DFT results

When one He atom in amorphous silicon oxycarbide with 9% C and no H (modelled as Si42C10O64) (at one cell's bottleneck, in a ring of 7 Si and 7 O atoms, centred 2.3 Å from the nearest atom of the undisturbed glass, closest contact He to O 2.38 Å) is calculated with r2SCAN+rVV10 (remark: the glass is a bond-switching model), the hopping distance for the barrier crossing is 5.6 angstrom, the greatest start-to-end displacement of an atom of the glass matrix in the activated hop is 0.0 angstrom, the single-hop migration barrier from the shallower site (coarser settings) is 0.16 eV and the barrier height of that single hop above the lower of its two minima, at coarser numerical settings is 0.16 eV.

When one HF molecule in hydrogenated amorphous silicon carbon nitride (SiCN:H) with 21 at.% H (model composition Si₄₆N₃₂C₂₆H₂₈) (bottleneck of one supercell, Si10C4N6 ring, centered 2.23 Å from the nearest atom of the pristine host, shortest guest–host distance 2.03 Å for H···H) is calculated with r2SCAN+rVV10 (remark: the glass is a bond-switching model; for the intact gas, which may also react with the glass), the hopping distance for the barrier crossing is 1.4 angstrom, the greatest start-to-end displacement of an atom of the glass matrix in the activated hop is 0.3 angstrom, the single-hop migration barrier from the shallower site (coarser settings) is 0.01 eV and the barrier height of that single hop above the lower of its two minima, at coarser numerical settings is 0.20 eV.